## Zn$_{2}$CdS$_{3}$ in #156
GGA-PBEsol results
second-order elastic constant C$_{33}$: 132.0 GPa
second-order elastic constant C$_{44}$: 21.96 GPa
polycrystalline Poisson's ratio ν (Hill average): 0.334
v$_{L}$ (polycrystal): 4.868 km/s
speed of sound (shear waves, polycrystal): 2.429 km/s
θ$_{D}$ from elastic constants: 294.0 K

## FeNiAl2 in P4/mmm
MACE-MPA-0 (machine-learned potential) results
volume: 12 Å3/atom

## HfSc$_{2}$SrO$_{6}$ in #123
GGA-PBEsol results
CBM effective mass: 0.61 mₑ

## SnCdBeO$_{4}$ in #112
MACE-MPA-0 (machine-learned potential) results
speed of sound (shear waves, polycrystal): 2.288 km/s
θ$_{D}$ from elastic constants: 317.9 K

## U2Nb in P6/mmm
HSE03 results
volume: 19 Å3/atom

## Mo$_{2}$NbO$_{6}$ in #136, +3% (100) biaxial strain
GGA-PBEsol results
average DOS within approximately ±0.4 eV of the Fermi level: 0.401 states/eV per atom
strain energy per atom: 14.71 meV atom⁻¹
mean biaxial stress (tension positive): 7.300 GPa

## BiYRb$_{2}$S$_{4}$ in #10
r²SCAN results
volume: 28 Å3/atom

## Mn2CrSe4 in P-42m, on the lattice of Cu2CrSe4
PBEsol+DMFT results
calculated bandgap energy: 0.0 eV

## CoCu$_{3}$Mn$_{2}$O$_{6}$ in #12
r²SCAN results
magnetic moment per atom: 0.8 μB per atom

## Cd$_{5}$Ag in #123
GGA-PBEsol results
remark: doubtful
average DOS within approximately ±0.2 eV of the Fermi level: 0.385 states/eV per atom

## SnCaK$_{2}$Se$_{4}$ in #10
r²SCAN results
calculated bandgap energy: 0.3 eV

## MoLiRbO$_{4}$ in #159
r²SCAN results
remark: doubtful
hole conductivity effective mass (directional harmonic mean): 3.716 mₑ

## WNi3 in Pm-3n
PET-OMat-S (machine-learned potential) results
remark: without LO-TO splitting
highest Γ-point phonon frequency: 400 cm⁻¹

## Cu$_{6}$Ag$_{6}$RuCo$_{3}$ in #6, +1% [100] uniaxial strain
HSE results
average DOS within approximately ±0.4 eV of the Fermi level: 0.298 states/eV per atom
spin polarization around the Fermi energy: -14.59 %
maximum local spin moment: 2.314 μ_B

## NaCaTlSn in F-43m
rev-vdW-DF2 results
B$_{0}$: 32 GPa

## ZnRu$_{5}$Hf$_{4}$ in #123, at 15 gigapascals
r²SCAN results
(V − V$_{0}$)/V$_{0}$: -6.154 %

## ordered Zr$_{0.5}$Ti$_{0.5}$S$_{2}$ in #10
DFT-LDA results
volume: 19 Å3/atom

## Hf2Zr2C3O in R-3m, at 15 GPa
GGA-PBEsol results
volume: 12 Å3/atom

## ordered Zr$_{0.5}$Ti$_{0.5}$Co in #225
r²SCAN results
average DOS within approximately ±0.2 eV of the Fermi level: 0.592 states/eV per atom
average band velocity magnitude at E$_{F}$: 3.607 10⁵ m/s
spin polarization around the Fermi energy: 55.26 %
maximum local spin moment: 1.444 μ_B

## Ta$_{2}$AgNaN$_{4}$ in #1
HSE results
calculated bandgap energy: 2.8 eV

## Mn2IrZn2PtAl2 in P-4m2
DFT-LDA results
average DOS within approximately ±0.2 eV of the Fermi level: 0.276 states/eV per atom
spin polarization around the Fermi energy: 43.41 %
maximum local spin moment: 3.319 μ_B

## L12 AgPt$_{3}$, +1% [110] uniaxial strain
HSEsol results
calculated bandgap energy: 0.0 eV

## Co$_{2}$P$_{2}$O$_{7}$ in #12, parallel spin alignment
N12-SX results
magnetic moment per atom: 0.5 μB per atom

## ordered Mg$_{0.2}$Cd$_{0.4}$Zn$_{0.4}$O in #20
DFT-LDA results
remark: doubtful: it includes the strain energy of another functional's geometry
energy relative to the ordered I$\bar{4}$m2 structure: -3.009 meV atom⁻¹